{"formula": "CaCuN", "sg": "Cmcm", "xc": "DFT-r2SCAN", "field gradient Vzz (Ca) [×10²¹ V/m²]": -6.53, "field gradient's asymmetry (Ca)": 0.29, "quadrupole coupling size (Ca) [MHz]": 6.44, "highest NQR line (Ca) [MHz]": 1.37, "field gradient Vzz (Cu) [×10²¹ V/m²]": -10.8, "field gradient's asymmetry (Cu)": 0.09}
{"formula": "Ba8IrPtAu2", "sg": "P2/m", "xc": "DFT-r2SCAN", "mean Bader charge (Ba) [e]": 0.93, "mean Bader charge (Ir) [e]": -2.16, "mean Bader charge (Pt) [e]": -1.91, "mean Bader charge (Au) [e]": -1.67}
{"formula": "Na₅CoO₂(CO₃)", "sg": "P2", "xc": "r2SCAN+U shifted to the HSE06 gap", "refractive index at long wavelengths": 1.72, "electronic permittivity": 2.95, "refractive index at 589 nm": 1.82, "birefringence at long wavelengths": 0.125, "birefringence at 589 nm": 0.220, "Abbe number": 6.8}
{"formula": "Nb₆GaC₄", "sg": "Cmcm", "xc": "DFT-r2SCAN", "reflectance (450 nm) [%]": 48, "reflectance (550 nm) [%]": 52, "reflectance (633 nm) [%]": 52, "reflectance (650 nm) [%]": 52}
{"formula": "Sc₂ZrN₃", "sg": "P3̄m1", "xc": "DFT-r2SCAN", "shear modulus [GPa]": 174, "Young's modulus [GPa]": 416, "Poisson ratio": 0.20, "density [g/cm³]": 5.33, "hydrostatic bulk modulus [GPa]": 229, "universal anisotropy index": 0.00}
{"formula": "Y₃Au₇Ga₄", "sg": "C2/m", "xc": "DFT-r2SCAN", "interband ε2 (0.5 eV)": 88, "interband ε2 (0.75 eV)": 56, "interband ε2 (1 eV)": 39, "interband ε2 (1.25 eV)": 28, "interband ε2 (1.5 eV)": 24, "interband ε2 (2 eV)": 19}
{"formula": "CuFe(NO)(CN)5", "sg": "I4mm", "xc": "DFT-r2SCAN", "volume [Å³/atom]": 19.6}
{"formula": "K₃Hg(NO₂)₄(NO₃)", "sg": "Pnma", "xc": "r2SCAN + spin-orbit coupling", "r2SCAN gap with the coupling [eV]": 2.88}
{"formula": "Ni₃CuZn₄", "sg": "I4/mmm", "xc": "DFT-r2SCAN", "colour CIELAB (L*)": 78, "colour CIELAB (a*)": 0.00, "colour CIELAB (b*)": 14, "colour CIELAB (C*)": 14}
{"formula": "Hf₂ZrCo₃", "sg": "Cmmm", "xc": "DFT-r2SCAN", "states at Fermi level with spin-orbit coupling [per eV per atom]": 0.43, "cohesive energy with spin-orbit coupling [eV/atom]": 5.64}
{"formula": "LiTaO₂", "sg": "P6₃/mmc", "xc": "GW (G0W0@r2SCAN)", "calculated least direct gap [eV]": 2.84, "quasiparticle weight at valence top": 0.78, "quasiparticle weight at conduction bottom": 0.78, "calculated band gap with spin-orbit coupling [eV]": 2.62, "calculated least direct gap with spin-orbit coupling [eV]": 2.62}
{"formula": "SrLaRh₂Al₄", "sg": "Amm2", "xc": "DFT-r2SCAN", "electrons per atom (filled shells, La 5d)": 2.1, "band centre from the Fermi level (filled shells, La 5d) [eV]": -2.25, "electrons per atom (filled shells, La 4f)": 0.2, "band centre from the Fermi level (filled shells, La 4f) [eV]": -1.60, "electrons per atom (filled shells, Rh 4d)": 8.6, "band centre from the Fermi level (filled shells, Rh 4d) [eV]": -2.73}